First-principles data

Ge(001)-(2×1) with no spectator adsorbates around the reaction site, reaction SiH2Cl* → SiH2* + Cl* (decomposition of an adsorbed fragment; the group's Cl moves to a surface Ge atom that is bonded to its site, and its Si atom bonds to a surface Ge atom that is bonded to its site) at neighbouring atoms of two dimers in one row (Ge-SiH2Cl and Ge-Cl), 2.56 nm² cell; r2SCAN+rVV10; d_Cl-Ge (new bond, final state) 2.22 angstrom; d_Si-Ge (new bond, final state) 2.41 angstrom
bare (110) face of NiAl, Ge atom (in GeH3; bonded to 3 H, and to 2 Ni of the surface) of reacted GeH4 (split into GeH3 (on Ni) and H (on Ni)), coverage 1.08 per nm²; PBEsol ΔSCF on r2SCAN+rVV10 geometries (remark: not checked against measurements; a 3p hole stands in for the 3d one; other products may be lower); XPS chemical shift of Ge 3d5/2 vs. Ge bonded to 4 H in GeH<sub>4</sub>(g) (adsorbate-free surface work function added) -2.50 eV